Computed values

Crystal & Symmetry & System & Functional & Remark & Enthalpy difference with respect to the Pm$\bar{3}$m structure [meV atom⁻¹] \\
\hline
cubic perovskite ZrSrO$_{3}$ & - & at 5 GPa, started as Pmmm & rigid-ion Morse (force field) & - & 0.00 \\
rhombohedral AlLaO$_{3}$ & R$\bar{3}$c & at 9 GPa & BLYP & - & -4.33 \\
Te & P3121 & at 4 GPa & DFT (r2SCAN) & doubtful & -38.01 \\
tetragonal HfPbO$_{3}$ & P4mm & at 4 GPa & WC & doubtful: it includes the strain energy of another functional's geometry & -20.42 \\
bcc Sn & Im-3m & at 0.5 GPa & DFT (PBE) & doubtful & -32.47 \\
orthorhombic SnSrO$_{3}$ & Cmcm & at 7.5 GPa & revPBE+D3(BJ) & doubtful: it includes the strain energy of another functional's geometry & -54.53 \\
tetragonal HgCsBr$_{3}$ & I4/mcm & at 0.5 GPa & DFT (PBE) & - & -1.19 \\